Computed values

the gas-phase dissociation Ru(OMe)2 → Ru(OMe) + OCH3 by PBE0-D3(BJ)//ωB97X-D3(BJ) (remark: not checked against measurements) => bond dissociation energy (BDE) at 0 K 3.38 eV
single Cu adatom on W(110) with Mo in a quarter of its top layer by r2SCAN+rVV10 (remark: this method missed its lab check on metal adatoms; the added element's arrangement is assumed) => E<sub>ad</sub>, free-atom reference (negative for exothermic adsorption) -3.924 eV
Si (Fd-3m), ordered alloy with Ge substituting for 1 of 16 Si atoms, charge-neutral Si<sub>15</sub>Ge cell with F-43m symmetry, sheared on the (111) plane in the [11-2] direction, remaining stresses relaxed to zero by r2SCAN => true shear stress at a shear strain of 1.4% 0.82 GPa, true shear stress at a shear strain of 3.5% 2.00 GPa, true shear stress at a shear strain of 7% 3.81 GPa, true shear stress at a shear strain of 10.5% 5.33 GPa, true shear stress at a shear strain of 14% 6.52 GPa, true shear stress at a shear strain of 17.5% 7.41 GPa
bare NiSi(010), in the setting Pnma, whose b is the shortest axis, surface Ni atom (bonded to 4 Si, and to Cl and W of the adsorbate; 0.4 Å above the adsorbate-free surface's top heavy atom) beside reacted WCl6 (split into Cl4W (on Ni and Si) and 2 × Cl (on Si)), coverage 0.89 per nm² by PBEsol ΔSCF on r2SCAN+rVV10 geometries (remark: its lab check passed, but had no case like this; the thin slab distorts; the surface is metastable, as it has a lower form; other products may be lower) => Ni 2p3/2 core-level shift with respect to the substrate line -0.67 eV
gas-phase ion-pair formation e⁻ + 1-C4F8 → CF3CF2CFCF⁺ (rearranged) + F⁻ + e⁻, parent molecule: octafluoro-1-butene by PBE0-D3(BJ)//ωB97X-D3(BJ) (remark: not checked against measurements) => 0 K thermochemical limit for the reaction 9.51 eV
loss of Cl⁻ from LaCl<sub>2</sub> on gas-phase electron attachment to leave neutral LaCl by PBE0-D3(BJ)//ωB97X-D3(BJ) (remark: not checked against measurements; a ground state's spin is unsure) => 0 K thermochemical limit for the reaction 1.68 eV
HF-covered AlN(10-10) (1.1 HF/nm², initially bare), in-plane supercell area: 0.93 nm2 by r2SCAN+rVV10 => mean net atomic charge (Bader) before modification, surface N that gains 1 added H neighbours -2.42 e, final-state mean Bader charge of surface nitrogen bonded to 1 added H -2.04 e, mean N–Al back-bond length before modification, for back bonds that stay intact, surface N bonded to 1 of the added H 1.804 angstrom, post-modification average N–Al back-bond distance (unbroken bonds) at surface N sites with 1 added H 1.891 angstrom
amorphous InGaZnO4 with 6.9 OH per nm², C atom (in C2H5; bonded to 3 H and C) of reacted AlEt3 (split into C4H10Al (on O) and C2H5 (on Ga)), coverage 0.86 per nm² by HSE06 ΔSCF on r2SCAN+rVV10 geometries (remark: its lab check passed, but had no case like this; one small patch, and a learned potential made the glass; the surface is metastable, as it has a lower form; other products may be lower) => binding energy E<sub>b</sub> of the carbon 1s level with respect to the vacuum level of the surface without adsorbates (calibrated to one measured line) 289.73 eV
wurtzite-type Al<sub>0.75</sub>Sc<sub>0.25</sub>N with lanthanum substituted on 16.7% of the cation sites, fully relaxed, single Al<sub>28</sub>Sc<sub>12</sub>La<sub>8</sub>N<sub>48</sub> SQS by r2SCAN+rVV10 => longitudinal bulk acoustic wave velocity along the c axis, open circuit 7.63 km/s
intermediate of the proton-transfer (protolysis) reaction NbI<sub>5</sub> + N<sub>2</sub>H<sub>4</sub> → Nb(NH<sub>2</sub>NH)I<sub>4</sub> + HI in the gas phase, singlet PES, new Nb–N bond alongside the initial H–N bond, without any other reacting bonds by ωB97X-D3(BJ) => niobium–iodine distance for the bond that the reaction cleaves 4.63 angstrom, Mayer bond order for the niobium–iodine bond that undergoes cleavage in the reaction 0.10, hydrogen–nitrogen distance for the bond that the reaction cleaves 1.05 angstrom, Mayer bond order for the hydrogen–nitrogen bond that undergoes cleavage in the reaction 0.82, Nb–N distance (bond formed in the reaction) 2.17 angstrom, Nb-N MBO (bond formed on reaction) 1.19
neutral Si–N hydrolysis of Si(OH)3-NHSi(OH)3 (Si3N4 cluster model) in water, in neat water with 3 additional explicit waters, associative route by ωB97M-V/SMD//B3LYP-D4 (remark: this method missed its lab check; the change with temperature is unreliable; ωB97M-V's Si-N barriers are far below those from measured etch rates) => Gibbs free energy of activation ΔG‡ at 80 °C for the greatest climb from the reactants or any previously reached minimum 86.3 kJ/mol, base-10 logarithm of the per-bond Eyring rate (s⁻¹) in neat water at 80 °C 0.1, Gibbs free energy of activation ΔG‡ at 160 °C for the greatest climb from the reactants or any previously reached minimum 104.3 kJ/mol, base-10 logarithm of the per-bond Eyring rate (s⁻¹) in neat water at 160 °C 0.4
reaction cyclo[C(CH2CH3)CH2CH2CHCH]* → EtCpH* + H* on Ir(211), EtCpH: 1-ethylcyclopentadiene by rev-vdW-DF2 (remark: this method missed its lab check) => forward activation barrier from the adsorbed reactant 0.16 eV
α-Ga<sub>2</sub>O<sub>3</sub>, fluorine substituting for oxygen (F<sub>O</sub>), defects of charge +1 at 1 × 10²⁰ cm⁻³, no scattering by free electrons or holes by r2SCAN + T-matrix and Boltzmann transport (remark: this method missed its lab check on dopants that give free carriers; the defect's scattering is probably a little low) => mode-averaged phonon-defect scattering rate at 1.5 THz with only the interatomic force constants (IFCs) perturbed 0.29 ns⁻¹, mode-averaged phonon-defect scattering rate at 2 THz with only the interatomic force constants (IFCs) perturbed 1.0 ns⁻¹, mode-averaged phonon-defect scattering rate at 3 THz with only the interatomic force constants (IFCs) perturbed 5.9 ns⁻¹, mode-averaged phonon-defect scattering rate at 4 THz with only the interatomic force constants (IFCs) perturbed 22 ns⁻¹, mode-averaged phonon-defect scattering rate at 6 THz with only the interatomic force constants (IFCs) perturbed 22 ns⁻¹, mode-averaged phonon-defect scattering rate at 8 THz with only the interatomic force constants (IFCs) perturbed 48 ns⁻¹
monoclinic P21/c ZrO<sub>2</sub> with 6.25% cation-site Gd doping and 1.56% of O sites vacant for charge compensation, epitaxially strained to the (001) plane of the polar phase at +3% biaxial strain, in its own lowest-energy orientation, single Zr<sub>30</sub>Gd<sub>2</sub>O<sub>63</sub> SQS by r2SCAN (remark: not checked against measurements) => shortest pseudocubic lattice parameter 5.159 angstrom, middle pseudocubic lattice parameter 5.252 angstrom, longest pseudocubic lattice parameter 5.451 angstrom
Fe substituting for S in free-standing monolayer 2H-WS<sub>2</sub> by HSE06 (remark: such sites, shapes and spins missed their lab check) => net spin magnetic moment (q = +1) 3 μ_B, nearest-neighbor Fe–W distance in charge state +1 2.63 angstrom, Bader (QTAIM) charge of the Fe atom, q = +1 0.49 e, nearest-neighbor Fe–W distance in charge state 0 2.61 angstrom, Bader (QTAIM) charge of the Fe atom, q = 0 0.46 e, net spin magnetic moment (q = -1) 5 μ_B
gas-phase dissociative electron attachment e⁻ + SnMe(NMe2)2 → SnMe(NMe2) + NMe2⁻ by r2SCAN-D4//ωB97X-D3(BJ) (remark: not checked against measurements) => 0 K thermochemical limit for the reaction 0.62 eV